DFT results

At the r2SCAN on r2SCAN+rVV10 geometries level, a Cl atom (in ClMoO2; bonded to Mo, and to Co of the surface) of reacted MoO2Cl2 (split into ClMoO2 (on Co) and Cl (on Co)) on clean (0001) surface of cobalt (surface coverage 1.19 nm⁻²) (remark: other products may be lower) shows a Bader charge of Cl (ground state) of -0.55 e, a Bader charge of Cl (with the core hole, counting its charge) of -0.02 e and an adsorbate's gain of Bader electrons with the core hole (which overstates the charge transfer) of 0.72. At the r²SCAN level, an extra Cl atom in amorphous Ru50Ta50 (in one cell, at the most stable site, with nearby atoms Ru 2.37, Ru 2.48, Ta 2.48, Ru 2.51, Ta 2.62, Ta 2.70 Å away) (remark: a learned potential made the glass) shows a Bader charge of Cl of -0.75 e, a rough partial volume of Cl of 15.9 Å³ and a largest displacement of a host atom (one of Ru) of 1.30 Å. At the r2SCAN on r2SCAN+rVV10 geometries level, a Cl atom (bonded to Si of the surface) of reacted ZrCl4 (split into Cl3FZr (with F from the slab, on F) and Cl (on Si)) on Si(100)-(2×1), with one F on each dimer atom (coverage 0.85 per nm²) (remark: other products may be lower) shows a Bader charge of Cl (ground state) of -0.72 e, a Bader charge of Cl (with the core hole, counting its charge) of -0.01 e and an adsorbate's gain of Bader electrons with the core hole (which overstates the charge transfer) of 0.24. At the r2SCAN on r2SCAN+rVV10 geometries level, a Cl atom (bonded to Si) of intact adsorbed SiH2Cl2 on (2×2)-O/Ru(0001) (0.25 ML, hcp hollow) (surface coverage 0.99 nm⁻²) (remark: at best metastable, as a reacted form is lower; the hole is probably overscreened in this small cell; a charge-transfer final state, so the main line may lie higher) shows a Bader charge of Cl (with the core hole, counting its charge) of -0.08 e and an adsorbate's gain of Bader electrons with the core hole (which overstates the charge transfer) of 0.53. At the r2SCAN on r2SCAN+rVV10 geometries level, a Cl atom (in Cl3Hf; bonded to Hf; accepting an H bond from N; one of 3 alike) of the adsorbed product of the step N-H* + HfCl4 → N-HfCl3* + HCl on (10-10)-oriented AlN whose outermost Al atoms each carry one NH<sub>2</sub> and whose outermost N atoms each carry one H (surface coverage 1.08 nm⁻²) (remark: the product may have lower forms) shows a Bader charge of Cl (ground state) of -0.70 e, a Bader charge of Cl (with the core hole, counting its charge) of 0.04 e, an adsorbate's gain of Bader electrons with the core hole (which overstates the charge transfer) of 0.18 and a range of the initial-state Cl 2p3/2 shifts over the like atoms (highest less lowest) of 0.27 eV. At the r2SCAN on r2SCAN+rVV10 geometries level, a Cl atom (bonded to Ti, and to Al of the surface; Cl-Ti 2.66 Å, Cl-surface Al 2.21 Å; one of 2 alike) of intact adsorbed TiCl4 on clean (0001)-oriented α-Al<sub>2</sub>O<sub>3</sub> surface (surface coverage 0.73 nm⁻²) (remark: partly dissociated, with a bond stretched by over 18%) shows a Bader charge of Cl (ground state) of -0.72 e, a Bader charge of Cl (with the core hole, counting its charge) of 0.00 e, an adsorbate's gain of Bader electrons with the core hole (which overstates the charge transfer) of 0.22 and a range of the initial-state Cl 2p3/2 shifts over the like atoms (highest less lowest) of 0.08 eV. At the r2SCAN on r2SCAN+rVV10 geometries level, a Cl atom (bonded to Mo, and to Si of the surface; one of 2 alike) of intact adsorbed MoCl5 on bare Pnma-NiSi(010) (shortest cell edge along b) (surface coverage 0.89 nm⁻²) (remark: the thin slab distorts; the surface is metastable, as it has a lower form; partly dissociated, with a bond stretched by over 18%; at best metastable, as a reacted form is lower) shows a Bader charge of Cl (ground state) of -0.69 e, a Bader charge of Cl (with the core hole, counting its charge) of -0.09 e, an adsorbate's gain of Bader electrons with the core hole (which overstates the charge transfer) of 0.53 and a range of the initial-state Cl 2p3/2 shifts over the like atoms (highest less lowest) of 0.25 eV. According to r2SCAN on r2SCAN+rVV10 geometries, a Cl atom (bonded to Zn, and to Zn of the surface) of intact adsorbed ZnCl2 on InGaZnO<sub>4</sub> (amorphous, 6.9 surface OH per nm²) (surface coverage 0.86 nm⁻²) (remark: one small patch, and a learned potential made the glass; the surface is metastable, as it has a lower form; a bond of the surface opens) has a Bader charge of Cl (ground state) of -0.62 e, a Bader charge of Cl (with the core hole, counting its charge) of 0.06 e and an adsorbate's gain of Bader electrons with the core hole (which overstates the charge transfer) of 0.26. According to r2SCAN on r2SCAN+rVV10 geometries, a Cl atom (bonded to Si; one of 2 alike) of intact adsorbed SiH2Cl2 on bare C54-TiSi2(001) (coverage 0.64 per nm²) (remark: the thin slab distorts; the surface is metastable, as it has a lower form; at best metastable, as a reacted form is lower) has a Bader charge of Cl (ground state) of -0.76 e, a Bader charge of Cl (with the core hole, counting its charge) of -0.06 e and an adsorbate's gain of Bader electrons with the core hole (which overstates the charge transfer) of 0.55. At the r2SCAN on r2SCAN+rVV10 geometries level, a Cl atom (in ClZr; bonded to Zr) of the adsorbed product of the step O-H* + (O)2ZrCl2* → (O)3ZrCl* + HCl (earlier: ZrCl4 binds at O-H and loses Cl as HCl, then the grafted group loses Cl as HCl to another O-H) on amorphous SiO2 with 4.1 OH per nm² (coverage 0.69 per nm²) (remark: one small patch, and a learned potential made the glass; the surface is metastable, as it has a lower form; the product may have lower forms) shows a Bader charge of Cl (ground state) of -0.63 e, a Bader charge of Cl (with the core hole, counting its charge) of 0.11 e and an adsorbate's gain of Bader electrons with the core hole (which overstates the charge transfer) of 0.27. According to r2SCAN on r2SCAN+rVV10 geometries, a Cl atom (bonded to Si and Co of the surface; one of 2 alike) of reacted SiCl4 (split into Cl2Si (on Co) and 2 × Cl (on Co and Si)) on pristine CoSi<sub>2</sub>(111) terminated by a complete Si–Co–Si triple layer (surface coverage 0.91 nm⁻²) (remark: other products may be lower) has a Bader charge of Cl (ground state) of -0.65 e, a Bader charge of Cl (with the core hole, counting its charge) of -0.09 e and an adsorbate's gain of Bader electrons with the core hole (which overstates the charge transfer) of 0.54. At the r2SCAN on r2SCAN+rVV10 geometries level, a Cl atom (bonded to Al; accepting an H bond from O) of intact adsorbed AlMe2Cl on 4H-SiC(0001) surface functionalized with one OH at each top-layer Si site (surface coverage 1.02 nm⁻²) (remark: an idealized termination) shows a Bader charge of Cl (ground state) of -0.81 e, a Bader charge of Cl (with the core hole, counting its charge) of 0.01 e and an adsorbate's gain of Bader electrons with the core hole (which overstates the charge transfer) of 0.10. According to r2SCAN on r2SCAN+rVV10 geometries, a Cl atom (in C2H6ClSi; bonded to Si, and to Ga of the surface) of reacted SiMe3Cl (split into C2H6ClSi (on Ga and N) and CH3 (on Ga)) on GaN(10-10) (clean surface) (surface coverage 1.01 nm⁻²) (remark: other products may be lower) has a Bader charge of Cl (ground state) of -0.72 e, a Bader charge of Cl (with the core hole, counting its charge) of -0.01 e and an adsorbate's gain of Bader electrons with the core hole (which overstates the charge transfer) of 0.21. According to r2SCAN on r2SCAN+rVV10 geometries, a Cl atom (bonded to Mo, and to Ir of the surface; Cl-Mo 2.57 Å, Cl-surface Ir 2.38 Å; one of 2 alike) of intact adsorbed MoOCl4 on bare Ir(111) (coverage 0.98 per nm²) (remark: partly dissociated, with a bond stretched by over 18%; at best metastable, as a reacted form is lower) has a Bader charge of Cl (ground state) of -0.43 e, a Bader charge of Cl (with the core hole, counting its charge) of 0.02 e, an adsorbate's gain of Bader electrons with the core hole (which overstates the charge transfer) of 0.70 and a range of the initial-state Cl 2p3/2 shifts over the like atoms (highest less lowest) of 0.38 eV. At the r2SCAN on r2SCAN+rVV10 geometries level, a Cl atom (bonded to 3 Cu of the surface; one of 2 alike) of reacted SOCl2 (split into OS (on Cu) and 2 × Cl (on Cu)) on bare Cu(111) (coverage 1.14 per nm²) (remark: other products may be lower) shows a Bader charge of Cl (ground state) of -0.52 e, a Bader charge of Cl (with the core hole, counting its charge) of -0.01 e, an adsorbate's gain of Bader electrons with the core hole (which overstates the charge transfer) of 0.58 and a range of the initial-state Cl 2p3/2 shifts over the like atoms (highest less lowest) of 0.06 eV. According to r2SCAN on r2SCAN+rVV10 geometries, a Cl atom (in C3H7Cl2Si; bonded to Si, and to Hf of the surface; one of 2 alike) of the adsorbed product of the step O-H* + Si(nPr)Cl3 → O-Si(nPr)Cl2* + HCl on hydroxylated monoclinic HfO<sub>2</sub>(-111) surface (2.3 terminal OH/nm², 2.3 bridging OH/nm²) (surface coverage 0.76 nm⁻²) (remark: the product may have lower forms) has a Bader charge of Cl (ground state) of -0.73 e, a Bader charge of Cl (with the core hole, counting its charge) of -0.01 e, an adsorbate's gain of Bader electrons with the core hole (which overstates the charge transfer) of 0.20 and a range of the initial-state Cl 2p3/2 shifts over the like atoms (highest less lowest) of 0.18 eV. According to r2SCAN on r2SCAN+rVV10 geometries, a Cl atom (bonded to 3 Mo of the surface) of the adsorbed product of the step HfCl4 → HfCl3* + Cl* on p(2×1)-O/Mo(110) (0.5 ML, threefold hollow) (surface coverage 0.89 nm⁻²) (remark: the product may have lower forms) has a Bader charge of Cl (ground state) of -0.54 e, a Bader charge of Cl (with the core hole, counting its charge) of -0.03 e and an adsorbate's gain of Bader electrons with the core hole (which overstates the charge transfer) of 0.53. According to r2SCAN on r2SCAN+rVV10 geometries, a Cl atom (bonded to Zr, and to Al of the surface; one of 4 alike) of intact adsorbed ZrCl4 on NiAl(110) (clean surface) (surface coverage 1.08 nm⁻²) has a Bader charge of Cl (ground state) of -0.73 e, a Bader charge of Cl (with the core hole, counting its charge) of -0.07 e and an adsorbate's gain of Bader electrons with the core hole (which overstates the charge transfer) of 0.54. At the r2SCAN on r2SCAN+rVV10 geometries level, a Cl atom (in Cl3Hf; bonded to Hf; accepting an H bond from N; one of 3 alike) of the adsorbed product of the step N-H* + HfCl4 → N-HfCl3* + HCl on θ-TaN(0001), with a full layer of NH in the places of the next N (surface coverage 1.12 nm⁻²) (remark: an idealized termination; the product may have lower forms) shows a Bader charge of Cl (ground state) of -0.66 e, a Bader charge of Cl (with the core hole, counting its charge) of 0.03 e, an adsorbate's gain of Bader electrons with the core hole (which overstates the charge transfer) of 0.45 and a range of the initial-state Cl 2p3/2 shifts over the like atoms (highest less lowest) of 0.36 eV. According to r²SCAN, an added Cl atom (bonded to 3 Mo at 2.44 to 2.62 Å; 2.0 Å into the amorphous SiO2 from the electrode's outer plane) at Cl on O's site (2.0 Å into the amorphous SiO2 from the electrode's outer plane) in a stack of Mo(110)/a-SiO<sub>2</sub>/Mo(110) stack with 1.8 extra O atoms per nm² (remark: one small model of the interface; the stack has a lower, rebuilt form; includes a wider rearrangement of the stack; atoms move off their sites) has a Bader charge of Cl (ground state) of -0.60 e and a gain of electrons on the atom with a core hole (in the bands within about 1 eV of the Fermi level) of -0.01. At the r2SCAN on r2SCAN+rVV10 geometries level, a Cl atom (bonded to In of the surface) of the adsorbed product of the step HfCl4 → HfCl3* + Cl* on InP(110) (clean surface) (surface coverage 0.68 nm⁻²) (remark: the product may have lower forms) shows a Bader charge of Cl (ground state) of -0.64 e, a Bader charge of Cl (with the core hole, counting its charge) of 0.06 e and an adsorbate's gain of Bader electrons with the core hole (which overstates the charge transfer) of 0.25. At the r²SCAN level, Cl at a vacancy trap on the Al sublattice of cubic Mo<sub>3</sub>Al (Pm-3n) (Cl coordinated by 11 Mo) shows a Bader charge of Cl of -0.82 e and a Bader volume of Cl of 15.1 Å³. According to r2SCAN on r2SCAN+rVV10 geometries, a Cl atom (bonded to Ge of the surface) of the adsorbed product of the step MoO2Cl2 → MoO2Cl* + Cl* on bare Ge(100), with buckled dimers (p(2×2)) (coverage 0.78 per nm²) (remark: the product may have lower forms) has a Bader charge of Cl (ground state) of -0.55 e, a Bader charge of Cl (with the core hole, counting its charge) of 0.08 e and an adsorbate's gain of Bader electrons with the core hole (which overstates the charge transfer) of 0.30. At the r2SCAN on r2SCAN+rVV10 geometries level, a Cl atom (in Cl2HSi; bonded to Si; one of 2 alike) of the adsorbed product of the step N-H* + SiHCl3 → N-SiHCl2* + HCl on β-Si3N4(0001) with 6.0 NH2 and 6.0 NH per nm² (coverage 0.67 per nm²) (remark: the product may have lower forms) shows a Bader charge of Cl (ground state) of -0.77 e, a Bader charge of Cl (with the core hole, counting its charge) of 0.01 e and an adsorbate's gain of Bader electrons with the core hole (which overstates the charge transfer) of 0.14. At the r2SCAN on r2SCAN+rVV10 geometries level, a Cl atom (in Cl2HSi; bonded to Si; one of 2 alike) of reacted SiHCl3 (split into Cl2HSi (on Ge) and Cl (on Si)) on pristine Si<sub>0.5</sub>Ge<sub>0.5</sub>(100) with buckled dimers in a p(2×2) arrangement (surface coverage 0.82 nm⁻²) (remark: one random arrangement of the alloy; other products may be lower) shows a Bader charge of Cl (ground state) of -0.76 e, a Bader charge of Cl (with the core hole, counting its charge) of -0.02 e and an adsorbate's gain of Bader electrons with the core hole (which overstates the charge transfer) of 0.34. At the r²SCAN level, Cl migration by the interstitial mechanism in TiN (Fm-3m) (at rest Cl takes a site of N and pushes that atom out, at the highest saddle for diffusion in three dimensions, Cl next to 4 N and 4 Ti, host N displaced off the lattice sites) shows a Bader charge of Cl of -0.62 e and a Bader volume of Cl of 12.5 Å³. According to r2SCAN on r2SCAN+rVV10 geometries, a Cl atom (bonded to 3 W of the surface) of reacted MoO2Cl2 (split into ClMoO2 (on W) and Cl (on W)) on bare W(110) (coverage 0.88 per nm²) (remark: other products may be lower) has a Bader charge of Cl (ground state) of -0.64 e, a Bader charge of Cl (with the core hole, counting its charge) of -0.12 e and an adsorbate's gain of Bader electrons with the core hole (which overstates the charge transfer) of 0.56. At the r2SCAN on r2SCAN+rVV10 geometries level, a Cl atom (bonded to 3 Rh of the surface) of reacted SiMeCl3 (split into CH3Cl2Si (on Rh) and Cl (on Rh)) on clean (111) surface of rhodium (surface coverage 1.01 nm⁻²) (remark: other products may be lower) shows a Bader charge of Cl (ground state) of -0.41 e, a Bader charge of Cl (with the core hole, counting its charge) of -0.01 e and an adsorbate's gain of Bader electrons with the core hole (which overstates the charge transfer) of 0.65. At the r2SCAN on r2SCAN+rVV10 geometries level, a Cl atom (in ClH2Si; bonded to Si) of reacted SiH2Cl2 (split into ClH2Si (on As) and Cl (on Ga)) on bare GaAs(110) (coverage 0.74 per nm²) (remark: other products may be lower) shows a Bader charge of Cl (ground state) of -0.75 e, a Bader charge of Cl (with the core hole, counting its charge) of -0.03 e and an adsorbate's gain of Bader electrons with the core hole (which overstates the charge transfer) of 0.45. According to r2SCAN on r2SCAN+rVV10 geometries, a Cl atom (bonded to Mg of the surface; accepting an H bond from O) of reacted HCl (split into Cl (on Mg) and H (on O)) on MgO(100) (clean surface) (surface coverage 0.71 nm⁻²) (remark: other products may be lower) has a Bader charge of Cl (ground state) of -0.82 e, a Bader charge of Cl (with the core hole, counting its charge) of 0.02 e and an adsorbate's gain of Bader electrons with the core hole (which overstates the charge transfer) of 0.16. According to r2SCAN on r2SCAN+rVV10 geometries, a Cl atom (in ClMoO2; bonded to Mo, and to Ga of the surface) of the adsorbed product of the step MoO2Cl2 → MoO2Cl* + Cl* on bare (010) β-Ga<sub>2</sub>O<sub>3</sub> (surface coverage 0.73 nm⁻²) (remark: the surface is metastable, as it has a lower form; the product may have lower forms) has a Bader charge of Cl (ground state) of -0.56 e, a Bader charge of Cl (with the core hole, counting its charge) of 0.08 e and an adsorbate's gain of Bader electrons with the core hole (which overstates the charge transfer) of 0.34.